[r2SCAN] amorphous indium gallium zinc oxide with an atomic ratio of In:Ga:Zn = 2:3:1, O atom (bonded to 1 In and 3 Ga; 2.63 Å from the defect) at interstitial H (charge -1; as a hydroxyl; nearest metals Ga at 2.5 Å, In at 2.5 Å, Ga at 2.6 Å, Ga at 3.0 Å and Ga at 3.0 Å) (remark: not checked against measurements; a learned potential made the glass; it may ionize in a larger cell; metals trap two of the electrons, and in HSE06 such forms are almost never as stable as charge +1; without the cell's charged background, about 0.2 eV higher per unit of positive charge; with the core hole its sign may differ): initial-state O 1s binding-energy shift (relative to its element's mean in the defect-free film) = 0.64 eV, initial-state O 1s binding-energy shift (relative to the same atom without the defect) = 0.01 eV
[r2SCAN] amorphous ternary oxide containing gallium and zinc in a mole ratio of 1 to 5, O atom (bonded to 4 Zn; 3.92 Å from the defect) at an O vacancy (charge +2; the missing O was bonded to 4 Zn; nearest metals Zn at 2.3 Å, Zn at 2.7 Å, Zn at 2.8 Å, Zn at 3.4 Å and Zn at 3.7 Å) (remark: not checked against measurements; a learned potential made the glass; without the cell's charged background, about 0.2 eV higher per unit of positive charge; with the core hole its sign may differ): initial-state O 1s binding-energy shift (relative to its element's mean in the defect-free film) = 0.02 eV, initial-state O 1s binding-energy shift (relative to the same atom without the defect) = 0.23 eV
[r2SCAN] amorphous ternary oxide containing indium and zinc in a mole ratio of 1 to 3, O atom (bonded to 2 In and 2 Zn; 3.19 Å from the defect) at an O vacancy holding one H (charge +1; as H on metal; the missing O was bonded to 2 In and 1 Zn; nearest metals Zn at 1.8 Å, In at 2.1 Å, Zn at 2.7 Å, In at 2.7 Å and Zn at 2.9 Å) (remark: not checked against measurements; a learned potential made the glass; includes a lasting rearrangement of the glass; without the cell's charged background, about 0.2 eV higher per unit of positive charge; with the core hole its sign may differ): initial-state O 1s binding-energy shift (relative to its element's mean in the defect-free film) = 0.38 eV, initial-state O 1s binding-energy shift (relative to the same atom without the defect) = 0.26 eV
[r2SCAN] InGaZnO4 (amorphous, low density, 5.24 g/cm³), O atom (bonded to 2 In and 1 Ga; 2.95 Å from the defect) at interstitial H (charge -1; as a hydroxyl; nearest metals In at 2.6 Å, In at 2.6 Å, Ga at 2.7 Å, Ga at 2.8 Å and In at 2.8 Å) (remark: not checked against measurements; a learned potential made the glass; metals trap two of the electrons, and in HSE06 such forms are almost never as stable as charge +1; without the cell's charged background, about 0.2 eV higher per unit of positive charge; with the core hole its sign may differ): initial-state O 1s binding-energy shift (relative to its element's mean in the defect-free film) = -0.23 eV, initial-state O 1s binding-energy shift (relative to the same atom without the defect) = -0.30 eV
[r2SCAN] amorphous indium gallium zinc oxide with an atomic ratio of In:Ga:Zn = 4:2:3, O atom (bonded to 3 In and 1 Zn; 2.89 Å from the defect) at interstitial H (charge -1; as H on metal; nearest metals Zn at 1.7 Å, Zn at 1.8 Å, In at 2.4 Å, In at 3.2 Å and Ga at 3.2 Å) (remark: not checked against measurements; a learned potential made the glass; usually not the lowest form at this charge; includes a lasting rearrangement of the glass; without the cell's charged background, about 0.2 eV higher per unit of positive charge; with the core hole its sign may differ): initial-state O 1s binding-energy shift (relative to its element's mean in the defect-free film) = -0.02 eV, initial-state O 1s binding-energy shift (relative to the same atom without the defect) = -0.04 eV
[r2SCAN] amorphous indium gallium zinc oxide with an atomic ratio of In:Ga:Zn = 1:3:2, O atom (neighbours Ga at 1.85 Å (which has 4 O), Ga at 1.86 Å (4 O), In at 2.30 Å (6 O); 2.38 Å from the defect) at an O vacancy (charge 0; the missing O was bonded to 1 In and 3 Ga; nearest metals Ga at 1.4 Å, Ga at 1.5 Å, Ga at 2.4 Å, In at 2.4 Å and Ga at 3.2 Å) (remark: not checked against measurements; a learned potential made the glass; with the core hole its sign may differ): initial-state O 1s binding-energy shift (relative to its element's mean in the defect-free film) = 0.68 eV, initial-state O 1s binding-energy shift (relative to the same atom without the defect) = 0.45 eV
[r2SCAN] amorphous ternary oxide containing gallium and zinc in a mole ratio of 5 to 1, O atom (bonded to 3 Ga; to 4 Ga without the defect; 2.40 Å from the defect) at an O vacancy holding two H (charge +2; as one H on metal and a hydroxyl; the missing O was bonded to 2 Ga and 2 Zn; nearest metals Ga at 1.8 Å, Zn at 2.2 Å, Ga at 2.3 Å, Zn at 2.5 Å and Ga at 3.2 Å) (remark: not checked against measurements; a learned potential made the glass; without the cell's charged background, about 0.2 eV higher per unit of positive charge; with the core hole its sign may differ): initial-state O 1s binding-energy shift (relative to its element's mean in the defect-free film) = 0.17 eV, initial-state O 1s binding-energy shift (relative to the same atom without the defect) = 0.35 eV
[r2SCAN] Ga2O3 in the amorphous state, O atom (bonded to 3 Ga; 2.55 Å from the defect) at interstitial H (charge +1; as a hydroxyl; nearest metals Ga at 2.4 Å, Ga at 2.5 Å, Ga at 2.6 Å, Ga at 2.6 Å and Ga at 2.7 Å) (remark: not checked against measurements; a learned potential made the glass; without the cell's charged background, about 0.2 eV higher per unit of positive charge; with the core hole its sign may differ): initial-state O 1s binding-energy shift (relative to its element's mean in the defect-free film) = 0.31 eV, initial-state O 1s binding-energy shift (relative to the same atom without the defect) = 0.22 eV